Ba2 Br1 F2 I1 (P4/nmm, tetragonal) by DFT-r2SCAN => energy of formation -3.31 eV per atom
B9 Li1 (P6₃/mmc, hexagonal) by DFT-PBE => energy of formation 0.20 eV per atom
Ta2NiOsSe (P4/nmm) by r2SCAN+rVV10 => energy of formation -0.39 eV per atom
FeS (I-4m2) by r2SCAN+rVV10 => energy of formation -0.48 eV per atom [expt.: FeS (phase not stated): formation enthalpy -95.06 kJ/mol (298 K)]
Ag2 Mn1 Se4 Sn1 (I4̄, tetragonal) by DFT-r2SCAN => energy of formation -0.47 eV per atom
As1 P1 Pu1 Sn1 (P4/nmm, tetragonal) by DFT-PBE => energy of formation -0.52 eV per atom
Ga1 La2 P1 S6 (Pc, monoclinic) by DFT-r2SCAN => energy of formation -1.53 eV per atom
Fe1 Ni5 (C2/m, monoclinic) by DFT-r2SCAN => energy of formation -0.06 eV per atom
Nb2MoAu2 (I4/mmm) by DFT-r2SCAN => energy of formation -0.18 eV per atom
Ca1 Co2 Mn1 O6 (Cmcm, orthorhombic) by DFT-r2SCAN => energy of formation -2.00 eV per atom
B12 Be5 (R3m, rhombohedral) by r2SCANh => energy of formation 0.14 eV per atom
EuBiSb (Cmcm) by r2SCAN+rVV10 => energy of formation -0.82 eV per atom